Calculated properties

r2SCAN+rVV10 predicts that a neutral tellurium vacancy (VTe) in Mo3RbTe3 in P6_3/m, hexagonal (under tellurium-rich conditions) has a formation energy without structural relaxation of 2.98 eV and a variation of the total magnetic moment of 0.0 Bohr magnetons.
DFT-HSE06 gives the fluorine–magnesium complex (F<sub>O</sub>–Mg<sub>Sc</sub>) in C-type Sc<sub>2</sub>O<sub>3</sub> (remark: a level of F_O–Mg_Sc(-2) may be missing) a (0/2−) CTL above the VBM of 5.61 eV and a (0/2−) CTL below the CBM of 0.09 eV.
DFT-r2SCAN gives the (201) surface of Ta2CrB2 in P4/mbm (ending in B over Ta) an outward relaxation of surface B atoms relative to the slab center of -0.09 angstrom.
DFT-r2SCAN predicts that a (10-11)-oriented GdPtP surface in P-6m2 (Pt termination above Gd and, on the other side, P termination above Gd) has a mean surface energy γ of 1.20 J m⁻² and a mean direction-averaged surface stress (tensile positive) of 0.4 N/m.
r2SCAN+U+rVV10 gives NiI2 in R-3m an E<sub>vac</sub> − E<sub>CBM</sub> (monolayer) of 4.41 eV, a net magnetic moment of the monolayer of 2 μB per formula unit, a layer thickness between outermost atomic planes of 3.11 angstrom, a layer strain upon isolation from the bulk of 0.0 %, a stacking period per layer in the parent crystal of 6.64 angstrom and a shortest interlayer contact of 4.21 angstrom.
DFT-r2SCAN predicts that a neutral nitrogen monovacancy (V<sub>N</sub>) in Ti<sub>2</sub>ZnN MAX phase (N-rich growth conditions) has a formation energy without structural relaxation of 5.13 eV and a variation of the total magnetic moment of 0.0 Bohr magnetons.
DFT-r2SCAN gives the (110) surface of AgTiO(AsO4) in C2/c (ending in O over AgOAs, from the bulk band edges) an ionization energy of 6.74 eV.
r2SCAN+U predicts that the (110) surface of NaCrSi2O6 in C2/c (ending in O over CrO) has a surface formation energy of 1.18 J m⁻².
r2SCAN+U gives a random solid solution of ZnCrFeO<sub>4</sub> in Fd-3m a mixing enthalpy ΔH<sub>mix</sub> of 4.2 meV atom⁻¹, an alloy interaction parameter of 0.059 eV per shared site, a net spin magnetic moment per atom of 0.00 μ_B/atom, a ρ<sub>calc</sub> of 5.33 g cm⁻³ and a deviation from Vegard's law, (V − V<sub>Vegard</sub>)/V<sub>Vegard</sub> of 0.1 %.
DFT-r2SCAN gives a (10-11)-oriented ε-NiIn surface (a half layer of Ni termination above In) an outward relaxation of surface Ni atoms relative to the slab center of -0.25 angstrom.
DFT-HSE06 predicts that the gallium–lanthanum complex (Ga<sub>Hf</sub>–La<sub>Zr</sub>) in ordered Hf<sub>0.5</sub>Zr<sub>0.5</sub>O<sub>2</sub> in Pc (ordered alloy) (remark: the host may rearrange around Ga_Hf–La_Zr(0); shallow levels aren't counted) has a maximum stable charge of 0 e.
r2SCAN with HSE06 band edges gives a fluorine monovacancy (V<sub>F</sub>) in CsSbF<sub>4</sub> in Pbam (4g site at (0.11, 0.72, 0)) an emission FWHM at 300 K for hole capture in charge state 0 of 0.91 eV.